DFT results

| Compound | Symmetry | System | Theory | Calculated bandgap energy [eV] |
|---|---|---|---|---|
| rhombohedral Al6N5As | R3, rhombohedral | - | HSE06 | 3.27 |
| tetragonal CsLiZnS2 | I-4m2, tetragonal | - | PBEsol0 | 4.48 |
| CsNbCl6 | R-3m | - | PBE0 | 4.06 |
| monoclinic BaBiAlS4 | C2/m, monoclinic | - | HSE06 | 2.34 |
| magnetite (triiron tetraoxide) | - | [110]–[001] shear strain: +4.5% | MS-PBEl | 0.00 |
| tetragonal BeZnTe2 | P-4m2, tetragonal | biaxially strained by +1.5% in the (001) plane, cell otherwise fixed | TASK | 2.73 |
| tetragonal ScPt2Au | P4/mmm, tetragonal | - | HSE06 | 0.00 |
| monoclinic CuBSSe | Cc, monoclinic | external pressure of 8 GPa | M05-2X | 4.63 |
| monoclinic C20H12F2N4O4 | C2/c, monoclinic | +1% biaxial strain parallel to (100) | HSE06+D3(BJ) | 2.51 |
| trigonal HfNbPtS6 | P3m1, trigonal | -4.5% biaxial strain parallel to (0001) | LDA | 0.00 |
| CaPb4Se5 | I4/m | - | PBEsol | 0.88 |
| monoclinic FeNi8Au2 | C2/m, monoclinic | with the lattice vectors of FeNi8Cu2 | PBEsol | 0.00 |
| orthorhombic Li6TaBiO8 | Fmm2, orthorhombic | - | LDA | 2.30 |
| trigonal Pb5Si10C | P3m1, trigonal | - | HSE06 | 0.00 |
| tetragonal ordered CsBa0.5Sr0.5TeF | P4mm, tetragonal | external pressure of 6 GPa | evGW0@PBEsol | 2.41 |
| C6H8Al2O4 | P-1 | at 3 GPa | mBEEF | 3.02 |
| rhombohedral Ba4AgAu2Bi | R3m, rhombohedral | R3m ordered phase, 25% dissimilar pairs | r2SCAN+SOC | 0.00 |
| hexagonal AlB2N3 | P63/m, hexagonal | - | vdW-DF3-opt2 | 2.82 |
| orthorhombic TiHf2VO8 | C222, orthorhombic | -1% biaxial strain parallel to (100) | WC | 0.00 |
| hexagonal InAlS3 | P63/mmc, hexagonal | - | HSE06@PBE | 2.16 |
| orthorhombic C2H6Br5SeTa | Cmc21, orthorhombic | +0.8% biaxial strain parallel to (100) | HSE06+D3(BJ) | 2.92 |
| TiCr5Ga2 | P-4m2 | +3% uniaxial strain along [100] | optB88-vdW | 0.00 |
| rhombohedral ordered Ga0.2In0.8As0.2Sb0.8 | R3m, rhombohedral | uniaxially strained by +1.5% along [0001] | HSE06 | 0.00 |
| cubic TaIrCu4 | F-43m, cubic | - | WC | 0.00 |